Calculated properties

A Zn monovacancy (VZn) in IGZO (InGaZnO4) (P2/m, monoclinic) (ordered rows of gallium and zinc, defect charge -2) was studied in r2SCAN meta-GGA, where its Bader charge of Ga (mean over 4 atoms 3.3 Å from the defect's centre) equals 1.92 e and its Bader charge of In (mean over 2 atoms 3.5 Å from the defect's centre) equals 1.92 e. Within ωB97M-V/SMD//B3LYP-D4, INT2 for Ga–P cleavage by H3PO4 in the GaP cluster model Ga(OH)2(H2O)-PH2 in aqueous solution (3 further explicit waters, etchant at 1 mol/L, a path on which the metal first binds the new group; at this point: with the bond whole and a new group other than water on the metal) is found to have a Ga-P Wiberg bond order (bond to the leaving group) of 0.46, an intrinsic atomic orbital charge on the central Ga of 1.21 e and an intrinsic atomic orbital charge on the leaving P of 0.24 e. The etch step COF2(g) → COF (on 2 Si) + F (on 1 Si) (COF2 breaking its C-F bond) on dimer-reconstructed clean (100) surface of silicon, p(2×2) with buckled dimers (1.18 nm² surface cell) was studied in r²SCAN+rVV10, where its zero-point correction to the activation barrier (from the adsorbed state) equals -0.03 eV, its zero-point correction to the transition-state energy (relative to the separated reactants) equals -0.01 eV, its zero-point correction to the adsorption energy before reaction equals 0.02 eV and its zero-point correction to the reaction energy (from the separated reactants to the product) equals 0.00 eV. Within DFT-LDA, Yb-substituted wurtzite AlN (25% cation-site substitution) (fully relaxed, one Al36Yb12N48 SQS, uniform switching through the layered hexagonal (P6_3/mmc) structure) (remark: not checked against measurements) is found to have a switching barrier of 162.1 meV per formula unit, an energy of the reversed state relative to the start, with the dopants left in place of 7.9 meV per formula unit and a spontaneous polarization (half the charge switched along c) of 114.4 μC/cm². Within rev-vdW-DF2, free-standing single layer of 1T-HfS2 with one adsorbed carbon atom (remark: the same atoms are lower as another defect; not checked against measurements) is found to have a binding energy of the free neutral atom to the sheet (positive if bound) of 3.67 eV. Within transition-state theory on r²SCAN+rVV10, the reaction Hf(NMe2)4 → C8H23HfN4* + H* (by C-H scission; Hf(NMe2)4 = tetrakis(dimethylamido)hafnium) at a full inhibitor layer of hexafluoroacetylacetone (enol) (bound by Hhfac → C5HO2F6* + ½ H2; 2.0 per nm²) on clean tungsten (110) surface (at a gas pressure of 10 Pa, in a 1.48 nm² simulation cell) (remark: not checked against measurements; a product has no bond to the surface, and might desorb; the inhibitors move aside, over an unknown barrier; with estimated vibrations) is found to have a log10 of the reverse rate constant in s⁻¹ (250 °C) of 4.1. Within r²SCAN ΔSCF on r²SCAN+rVV10 geometries, a surface Co atom (bonded to H and 9 Co, and to S of the adsorbate; 0.1 Å above the adsorbate-free surface's top heavy atom) beside reacted BuSH (split into C4H9S (on Co) and H (on Co)) on bare Co(0001) (coverage 1.19 per nm²) (remark: its lab check passed, but had no case like this; its calibration, in a metal, may not carry over; other products may be lower; about the mean of a spin-split line) is found to have a core-level Co 2p3/2 binding energy (from the Fermi level, calibrated to one measured line) of 778.30 eV. An O atom (bonded to 3 In and 1 Zn; 3.01 Å from the defect) at an O vacancy (charge 0; the missing O was bonded to 3 In; nearest metals In at 1.5 Å, In at 1.9 Å, In at 2.6 Å, In at 3.0 Å and In at 3.5 Å) in amorphous 10:1:1 indium-gallium-zinc oxide was studied in HSE06 on r²SCAN geometries (remark: such values missed their lab check; a learned potential made the glass), where its quadrupole coupling C_Q of ¹⁷O equals -1.84 MHz. Within r²SCAN+rVV10//rev-vdW-DF2, the reaction AlCpI* → AlI* + (Cp)* on Al-terminated Al3Ta(110) (remark: this method puts whole depositions too far uphill; the surface itself rearranges) is found to have a reaction energy (each species adsorbed separately) of 0.54 eV. Within r²SCAN+rVV10, perovskite BaTiO3 ((111) film at -2% biaxial strain, space group R3m) (remark: not checked against measurements) is found to have an effective coordination number of Ti of 5.5, a largest displacement of Ti from its ideal site of 0.15 Å and a largest displacement of O from its ideal site of 0.01 Å. Within r2SCAN meta-GGA, Ca on Ga's site next to a vacancy of N in wurtzite GaN (P63mc) (net spin 1 μB at charge +1 and 0 μB at charge 0) (remark: this method missed its lab check) is found to have a transition level above valence band (+1/0) of 0.41 eV and a transition level below conduction band (+1/0) of 1.95 eV. Within LAK on r²SCAN geometries, SiC (polytype 3C, space group F-43m, dopant N, Si-site dopant occupancy 3.7%, concentration 1.8×10²¹ cm⁻³) (periodically repeated neutral impurity with 3m point symmetry, at the pure host's r2SCAN lattice constants, SOC not included) (remark: not checked against measurements; the valence band edge is ill-defined) is found to have a calculated mean energy of the majority-spin N p level in the gap (above the valence band edge) of 1.14 eV, a calculated bottom of the majority-spin N p level in the gap (above the valence band edge) of 0.69 eV, a calculated top of the majority-spin N p level in the gap (above the valence band edge) of 1.45 eV, a filling of the majority-spin N p level in the gap of 100 % and a share on N of the majority-spin N p level in the gap of 36 %. Within r2SCAN meta-GGA, silicon nitride (Si3N4) (P63/m, hexagonal) (isostructural with β-Si3N4, under isotropic in-plane tensile strain parallel to (10-10), unconstrained in the perpendicular direction) (remark: not checked against measurements) is found to have a ratio of the ideal strength to the biaxial modulus of 0.087. the gas-phase reaction Zn(iBu)Cl → ZnCl + iBu was studied in ωB97M-V//PBE0-D3(BJ) (remark: this method missed its lab check), where its bond dissociation enthalpy at 298 K equals 300.6 kJ/mol, its Gibbs energy of reaction at 298 K and 1 bar equals 248 kJ/mol, its Gibbs energy of reaction at 500 K and 1 bar equals 211 kJ/mol and its Gibbs energy of reaction at 700 K and 1 bar equals 174 kJ/mol. Within scalar-relativistic r²SCAN, the isolated neutral Ru–Os diatomic system (lowest electronic state found, positive when Os carries the partial positive charge) is found to have a dipole moment (0.9 Å apart) of -0.82 D, a dipole moment (1 Å apart) of -1.07 D, a dipole moment (1.1 Å apart) of -0.69 D, a dipole moment (1.2 Å apart) of -0.72 D, a dipole moment (1.3 Å apart) of -0.50 D and a dipole moment (1.4 Å apart) of -0.21 D. The reaction O-H* + Ru(C6H6)(chd) → O-Ru(chd)(C6H6·H)* (Ru(C6H6)(chd) = (benzene)(1,3-cyclohexadiene)ruthenium) on Cu2O(100) model of the Cu native oxide, with 5.6 bridging OH sites per nm² (1.43 nm² supercell) was studied in r²SCAN+rVV10 (remark: this method missed its lab check on barriers; a lower path may exist), where its activation barrier (from the adsorbed state) equals 1.73 eV and its transition-state energy (relative to the separated reactants) equals 0.74 eV.